First-principles data

We ran HISS on cubic Li3SbS4 (P-43m) (under biaxial strain of +0.5% in the (001) plane) and found that its calculated band gap Eg is 2.76 eV.

We ran HSE06+D3(BJ) on orthorhombic OsOCl2 (Immm) and found that its calculated band gap Eg is 0.00 eV.

When orthorhombic Hf3CO2 (Immm) (under biaxial strain of +2% in the (001) plane) is calculated with GGA-PBEsol, the calculated band gap Eg is 0.00 eV.

When tetragonal LiCd2AlSe4 (I-4) is calculated with DD-r2SCANH, the calculated band gap Eg is 3.23 eV.

We ran HSE06 hybrid DFT on orthorhombic Mo3Ag2Cu3 (Amm2) (in the Mo3Rh2Cu3 lattice) and found that its calculated band gap Eg is 0.00 eV.

When trigonal Te (P3221) is calculated with RS-DDH, the calculated band gap Eg is 1.27 eV. Experimentally, Te (hexagonal, P3121) has a band gap of 0.32 eV (electrical conductivity).

When In2Te3 (I41md) is calculated with GGA-PBEsol, the calculated band gap Eg is 1.19 eV. Measurements on In2Te3 (sphalerite, F-43m) find a band gap of 1.04 eV.

We ran evGW0@r2SCAN on rhombohedral Zr3N4 (R-3m) (under biaxial strain of +1.6% in the (0001) plane, other dimensions fixed) and found that its calculated band gap Eg is 1.65 eV. Experiment gives unstrained Zr3N4 (phase not stated) a band gap of 2.2 eV (approximate value).